Simulation summary

We ran HSE06 on MgBa2S2Br2 [I4/mmm, #139] ((100) in-plane biaxial strain of -1%) and found that its calculated band gap Eg is 3.45 eV.
We ran PBEsol on Pb4Mg3S7 [R-3m, #166] and found that its wavenumber of the lowest-lying optical phonon at the Brillouin zone centre (negative if imaginary) is 32.18 1/cm.
When WPtCu [I4mm] is calculated with r2SCAN, the V/N is 14.1 A^3/atom.
We ran r2SCAN on ScGa3Zn2O8 [R-3m, #166] (in the Zn2Ga3AlO8 lattice) and found that its wavenumber of the lowest-lying optical phonon at the Brillouin zone centre (negative if imaginary) is 117.5 1/cm, its orientationally averaged electronic relative permittivity εr,∞ is 3.882, its orientationally averaged refractive index in the long-wavelength limit is 1.970 and its linear birefringence (e-ray index minus o-ray index) is 0.013.
When IrCo3Al4 [P4/mmm] is calculated with PBEsol, the bulk modulus K is 206 GPa.
We ran HSE06 on Cs3TeO4H [P-43m, #215] and found that its E_f is -1.12 eV/atom.
We ran AM05 on MoVF6 [R-3, #148] and found that its net magnetic moment μ is 0.62 μB/atom.
We ran HSE06 on Au4RbKCs2Se4 [Imm2, #44] (-1% uniaxial strain parallel to [100]) and found that its calculated band gap Eg is 2.59 eV.
We ran SevenNet-0 (machine-learned potential) on NiTiSi4 [P4/mmm, #123] (+1.6% biaxial strain parallel to (100), zero out-of-plane strain) and found that its E_strain is 7.111 meV atom⁻¹ and its mean in-plane stress (negative in compression) is 4.511 GPa.
We ran rVV10 on PtZrSe3Te [P3m1] (on the lattice of HfZrSe3Te) and found that its density of states N(E) averaged over approximately EF ± 0.2 eV is 0.165 states/eV per atom.
When NbIrCo [P63/mmc] (+3.6% uniaxial strain along [11-20]) is calculated with PBEsol, the calculated band gap Eg is 0.00 eV.
When silica [Cc, #9] ((010) in-plane biaxial strain of +0.8%) is calculated with BKS (force field) (remark: doubtful: it relaxed to a cell whose proportions differ from the given one's by over 8%), the mean in-plane stress (negative in compression) is 1.221 GPa.
When SnCuF6 [P-1, #2] (-4.5% uniaxial strain parallel to [010]) is calculated with MN15, the calculated band gap Eg is 6.70 eV.
When MnRuZn4 [P4/mmm] is calculated with PBEsol, the net magnetic moment μ is 0.44 μB/atom.
When Sr6SiO8 [Fm-3m, #225] is calculated with r2SCAN, the E_f is -2.86 eV/atom.
We ran LDA on Hg3CdMgS5 [R3m, #160] (remark: doubtful: the gap is so narrow that the bands may be crossed or inverted) and found that its calculated min. direct gap is 0.108 eV.